Simulation summary

When the reaction CoCp2(g) + CH3OH(g) → Co(s) + 2 CpH(g) + HCHO(g) is calculated with ωB97M(2) with measured sublimation enthalpies (remark: the same calculation in ωB97M-V missed its lab check), the reaction enthalpy at 298 K is 1.94 eV.
When the reaction Ni(acac)2(g) → Ni(s) + 3 C2H4(g) + 4 CO(g) + H2(g) (acac: acetylacetonate) is calculated with ωB97M(2) with measured sublimation enthalpies (remark: the same calculation in ωB97M-V missed its lab check), the reaction enthalpy at 298 K is 5.27 eV.
We ran ωB97M(2) with measured sublimation enthalpies on the reaction WH2Cp2(g) + 5 N2H4(g) → W(s) + 10 HCN(g) + 11 H2(g) (remark: the same calculation in ωB97M-V missed its lab check) and found that its reaction enthalpy at 298 K is 6.87 eV.
When the reaction Cu(hfac)2(g) + 2 AlH3(N(CH3)3)(g) → Cu(s) + 2 AlH2(hfac)(g) + 2 N(CH3)3(g) + H2(g) (hfac: hexafluoroacetylacetonate) is calculated with ωB97M(2) with measured sublimation enthalpies (remark: the same calculation in ωB97M-V missed its lab check), the reaction enthalpy at 298 K is -2.75 eV.